Computed values

r²SCAN with HSE06 band edges run on trigonal barium zinc niobate (Ba3ZnNb2O9) (space group P-3m1), Ba vacancy, site 2d at 1/3 2/3 0.34 (remark: further charges may be stable) finished: no. of unpaired electrons for defect charge +4 = 0.00, no. of unpaired electrons for defect charge +3 = 1, no. of unpaired electrons for defect charge -2 = 0.00
HSE run on Cs2NaCrF6 (space group R-3m), (01-12) surface, ending in Cs over F, from the bulk band edges finished: conduction band minimum below the vacuum level = 0.22 eV
r²SCAN run on κ-Co3AlC finished: theoretical VBM–CBM gap = 0.00 eV
PBE0 run on cubic magnesium oxide (MgO) (space group Fm-3m), H interstitial complexed with a Mg vacancy finished: complex binding energy for (V_{Mg}-H_{i})^{+} from V_{Mg}^{0} + H_{i}^{+} (positive if bound) = 1.91 eV, complex binding energy for (V_{Mg}-H_{i})^{0} from V_{Mg}^{-} + H_{i}^{+} (positive if bound) = 2.44 eV, complex binding energy for (V_{Mg}-H_{i})^{-} from V_{Mg}^{2-} + H_{i}^{+} (positive if bound) = 2.78 eV, complex binding energy for (V_{Mg}-H_{i})^{3-} from V_{Mg}^{2-} + H_{i}^{-} (positive if bound) = -0.55 eV
r²SCAN with HSE06 band edges run on Ag5(PO4)Se (space group P4/nmm), F on O's site, in the growth that favours it most finished: defect formation energy E^f for a mid-gap Fermi level = 0.27 eV
r²SCAN with HSE06 band edges run on tetragonal Zn5SeS4 (space group I-4m2), H interstitial finished: transition level ε(+/-) measured from the VBM = 1.88 eV, transition level ε(+/-) measured down from the CBM = 1.16 eV
DD-RSH-CAM run on KGaH4 (space group Pnma), Si on Ga's site finished: transition level ε(+/-) measured from the VBM = 5.88 eV, transition level ε(+/-) measured down from the CBM = 2.35 eV
PBE0 run on monoclinic hafnium oxide, W incorporated on the Hf sublattice complexed with Lu incorporated on the Hf sublattice finished: complex binding energy for (Lu_{Hf}-W_{Hf})^{+} from Lu_{Hf}^{-} + W_{Hf}^{2+} (positive if bound) = 0.59 eV, complex binding energy for (Lu_{Hf}-W_{Hf})^{0} from Lu_{Hf}^{-} + W_{Hf}^{+} (positive if bound) = 0.33 eV, complex binding energy for (Lu_{Hf}-W_{Hf})^{-} from Lu_{Hf}^{-} + W_{Hf}^{0} (positive if bound) = 0.09 eV, complex binding energy for (Lu_{Hf}-W_{Hf})^{2-} from Lu_{Hf}^{-} + W_{Hf}^{-} (positive if bound) = -0.26 eV